DFT results

Formula; Space group; Method; Remark; Energy of mixing from ZrCoZn and HfCoZn in the Cmcm structure [meV/atom]
HfZr3Co4Zn4; Cm; vdW-DF2; doubtful: it includes the strain energy of another functional's geometry; 0.294